DFT results

Crystal, Symmetry, Functional, Film k at 365 nm, Film refractive index at 365 nm
In, I4/mmm, "r²SCAN, with independent particles", 3.84, 0.42
Sc₂Fe₃Ir, R3̄m, "r²SCAN, with independent particles", 2.90, 2.45
famatinite-type Cu₃AsSe₄, -, "r²SCAN, with independent particles", 1.60, 2.35
SrAgGe₂, Cmcm, "r²SCAN, with independent particles", 2.36, 2.28
LiFe₆Ge₄, R3̄m, "r²SCAN, with independent particles", 2.52, 2.59
rock-salt ScSe, Fm-3m, "r²SCAN, with independent particles", 0.47, 2.24
MgPt₂, Fd3̄m, "r²SCAN, with independent particles", 2.58, 1.54
ScZr₃N₄, Pm3̄m, "r²SCAN, with independent particles", 0.49, 1.71
CrSe2, P-3m1, "r²SCAN+rVV10, with independent particles", 1.89, 2.47
BaNb7O9, P4/mmm, "r²SCAN, with independent particles", 2.02, 1.93
Sr2CaReO6, P21/c, "r²SCAN, with independent particles", 0.42, 2.85
BiFeO₄, I4₁md, "r²SCAN+U with the gap of HSE06, with independent particles", 0.60, 2.77
BaMg₄Si₃, P4/mmm, "r²SCAN, with independent particles", 3.31, 3.01
Co₂FeAl, Fm3̄m, "r²SCAN, with independent particles", 3.10, 1.93
SrOsO3, Pnma, "r²SCAN, with independent particles", 0.48, 2.31
ilmenite CoTiO₃, -, "r²SCAN with the gap of HSE06, with independent particles", 0.07, 2.73
Y₄HfN₅, C2/m, "r²SCAN, with independent particles", 0.93, 2.61
LaCuAl₃, I4mm, "r²SCAN, with independent particles", 3.19, 2.06
TbTi₂Ga₄, I4/mmm, "r²SCAN, with independent particles", 2.33, 2.79
Dy₂Y₂Ir₃, I2₁3, "r²SCAN, with independent particles", 3.30, 2.31
Sc₃CoGe₃, C2/m, "r²SCAN, with independent particles", 2.25, 2.73
Ti₅Se₄, I4/m, "r²SCAN, with independent particles", 1.57, 2.06
LaSiTe₃, P2₁/c, "r²SCAN with the gap of HSE06, with independent particles", 1.36, 3.61
Ti4Mn2Si5, Ibam, "r²SCAN, with independent particles", 2.26, 2.75
Y₅GeSi₂, I4/mcm, "r²SCAN, with independent particles", 1.83, 2.44
trigonal FePO₄, -, "r²SCAN with the gap of HSE06, with independent particles", 0.00, 1.85
YWB4, Pbam, "r²SCAN+rVV10 with the gap of HSE06, with independent particles", 2.50, 3.00
V, Pm-3n, "r²SCAN+rVV10, with independent particles", 3.15, 3.55
HfZnGa, P6̄m2, "r²SCAN, with independent particles", 2.54, 3.50
theta-Ni₂Si, P6₃/mmc, "r²SCAN, with independent particles", 1.71, 2.45
BiRuO5, P1, "r²SCAN+rVV10 with the gap of HSE06, with independent particles", 1.08, 2.21
YSc₂O₄, Cmcm, "r²SCAN, with independent particles", 0.10, 1.71